As2SSe2 (space group C2/m) by M08-HX => theoretical maximum gap around the Fermi energy 2.839 eV, theoretical energy separation between the highest filled and lowest empty states 2.839 eV [lab value: As2SSe2 (amorphous): optical gap 1.62 eV (298 K, glass; edge at 15% transmission, 0.178 cm thick (absorption about 8 cm-1), optical transmission)]
CoGeIrTi(100) (space group I-4m2), 5.8 Å thick film by HISS (remark: doubtful) => vacuum work function 4.22 eV
BBi2Pd6(111) (space group Fm-3m), 19.3 Å thick film by vdW-DF => vacuum work function 4.41 eV
BaCd2Cs2Se4 (space group C2/m), Sb incorporated on the Se sublattice (3-fold site), 1 in every 12 substituted by AM05 => net spin magnetization integrated over the cell 0.999 Bohr magnetons, maximum local spin moment 0.240 Bohr magnetons
Hf3Se6SnTe2 (space group Cm), free-standing 2D crystal, 1L by r2SCAN+D3(BJ) => density of electronic states g(E) within roughly 0.2 eV on either side of the Fermi level 0.129 states/eV per atom
CSe2TaV (space group P3m1), free-standing 2D crystal, 1L by HSE06+D3(BJ) (remark: doubtful: it includes the strain energy of another functional's geometry) => formation energy -0.71 eV per atom
Pb7Se6Te(100) (space group C2/m), 13.6 Å thick film by PBEsol => EA 3.73 eV
Ag3AlLa(100) (space group I4mm), 8.6 Å thick film by HSE06 => theoretical band-gap energy 0.00 eV
Ca3Mg4Sc (space group P4/mmm), Ba substituting for Ca (next to 5 Ca, 8 Mg and 1 Sc), 1 in 12 by r²SCAN (remark: doubtful: it includes the strain energy of another functional's geometry) => substitutional energy 0.28 eV
Lu3TaO7 (space group C2221), Pb substituting for Lu (7-fold site), 1 in 12 by PBEsol => theoretical maximum gap around the Fermi energy 2.166 eV, theoretical energy separation between the highest filled and lowest empty states 0.133 eV
BaNaO6Ta2 (space group C2/m), S incorporated on the O sublattice (site 2 of 2), 1 in every 18 substituted by HSE12s => density of electronic states g(E) within roughly 0.4 eV on either side of the Fermi level 0.157 states/eV per atom
C4Ge3Si7 (space group P1), N incorporated on the C sublattice (site 1 of 4), 1 in every 8 substituted by PBEsol (remark: doubtful: the cells may differ in a second way, such as a distortion that only some of them made, so their differences needn't come from the stated change) => average distance from the impurity site to the 4 nearest atoms 2.020 Å
Au8Ni (space group I4/mmm) by mBEEF => theoretical band-gap energy 0.00 eV
CoFeTe4 (space group P2/m) by rVV10 => magnetization M 0.21 μB/atom
Pt7Ni5 (space group P2/m), neutral Ni-on-Pt antisite (next to 7 Ni and 5 Pt), 24-atom cell, Pt-rich by optPBE-vdW (remark: doubtful: it includes the strain energy of another functional's geometry) => formation energy 0.11 eV
AlNb5 (space group C2/m) by r2SCAN+D3(BJ)+SOC => density of electronic states g(E) within roughly 0.4 eV on either side of the Fermi level 0.890 states/eV per atom